Within r²SCAN, the (0 0 1) face of V2Fe3Co4Pd9 in P4/mmm is found to have a surface energy per unit area of 1.57 J/m2.
Within r²SCAN, the (0 1 0) face of NiCo3Sn6Te6 in P1 is found to have a surface energy per unit area of 0.55 J/m2.
The (101) surface of AgO in I41/a was studied in r²SCAN (remark: may be polar), where its surface energy per unit area equals 0.98 J/m2.
Within r²SCAN, the (1 1 1) face of PtZn3 in Pm-3m is found to have a surface energy per unit area of 1.01 J/m2.
The (2 1 0) face of TiZnGa2 in Pmma was studied in r²SCAN, where its surface energy per unit area equals 1.25 J/m2.
Within r²SCAN, the (1 1 1) face of Ti2RuIr in P4/mmm is found to have a surface energy per unit area of 2.04 J/m2.
Within r²SCAN, the (21-30) face of SrCo2Al9 in P6/mmm (no spin) is found to have a surface energy per unit area of 1.53 J/m2.
Within r²SCAN, the (1 1 2) face of WPt3 in I4/mmm is found to have a surface energy per unit area of 2.05 J/m2.
The (01-1) surface of Co4Si in P-1 was studied in r²SCAN, where its surface energy per unit area equals 2.23 J/m2.
The (100) surface of CaRhGe3 in Pm-3n was studied in r²SCAN, where its surface energy per unit area equals 0.95 J/m2.
The (2 1 0) face of CuBe2AlTe4 in Pmn2_1 was studied in r2SCAN+rVV10, where its surface energy per unit area equals 0.51 J/m2.
The (2 1 0) face of α-Y2TiO5 was studied in r²SCAN, where its surface energy per unit area equals 0.91 J/m2.
The (21-30) surface of Cs2PtGe3 in P-62m was studied in r2SCAN+rVV10, where its surface energy per unit area equals 0.39 J/m2.
The (1 0 7) face of Ta3NbW2Re4 in I4/mmm was studied in r²SCAN, where its surface energy per unit area equals 3.65 J/m2.
The (1 0 0) face of LiCu5Mg3Zn4Al4Se16 in P1 was studied in r²SCAN (remark: may be polar), where its surface energy per unit area equals 0.48 J/m2.
The (102) surface of AgCuCdSiSe4 in I-4 was studied in r²SCAN, where its surface energy per unit area equals 0.40 J/m2.
Within r²SCAN, the (1 0 2) face of LuCoGa in Pnma is found to have a surface energy per unit area of 1.61 J/m2.
The (01-18) face of CaSe in R-3m was studied in r²SCAN, where its surface energy per unit area equals 0.67 J/m2.
The (1 0 2) face of Ba2PdH4 in I4/mmm was studied in r2SCAN+rVV10, where its surface energy per unit area equals 0.61 J/m2.
Within r²SCAN, the (0001) face of La2Th2UO10 in R-3m is found to have a surface energy per unit area of 0.87 J/m2.
The (111) surface of GaCrO4 in Cmcm was studied in r²SCAN, where its surface energy per unit area equals 0.43 J/m2.
Within r2SCAN+rVV10, the (0001) face of CsHfReN4 in P-3 (remark: may be polar) is found to have a surface energy per unit area of 0.61 J/m2.
Within r²SCAN, the (13-41) face of Li6CuAl2 in R-3m is found to have a surface energy per unit area of 0.81 J/m2.
The (0001) face of In2SbSeS in P-3m1 was studied in r2SCAN+rVV10, where its surface energy per unit area equals 0.13 J/m2.